DFT results

β-Si3N4(0001) with 6.0 NH2 and 6.0 NH per nm², C atom (in C4H12NSi; bonded to 3 H and Si; one of 2 alike) of the adsorbed product of the step N-H* + SiMe2(NMe2)2 → N-SiMe2(NMe2)* + HNMe2, coverage 0.67 per nm² | HSE06 ΔSCF on r2SCAN+rVV10 geometries (remark: not checked against measurements; the product may have lower forms) | C 1s XPS chemical shift vs. C bonded to 3 H and one Si in gas-phase BDMADMS -1.27 eV
wurtzite ZnO with Cd on 8.33% of the cation sites, stress-free, one quasi-random Zn44Cd4O48 cell | r2SCAN+rVV10 (remark: not checked against measurements) | static dielectric tensor component ε_11 = ε_22 at constant strain (3 ∥ c) 9.04 | κ_33 (static, fixed strain) 9.86
3C-SiC (F-43m) with Te on 3.7% of the Si sites (1.8×10²¹ cm⁻³), periodic array of neutral dopants, at the undoped r2SCAN lattice, site symmetry -43m, no spin-orbit coupling | HSE06 on r2SCAN geometries (remark: not checked against measurements; another form is close in energy, and other methods may prefer it) | height of the Fermi level above the conduction band bottom in the undoped crystal with the same free-electron density and a uniform neutralising background 1.115 eV
[Ba(H2O)9]²⁺ complex in water, capped square antiprismatic, singlet | B3LYP-D4/C-PCM with no outer waters | shortest Ba–OH2 bond length 2.832 Å | longest Ba–water bond distance 2.921 Å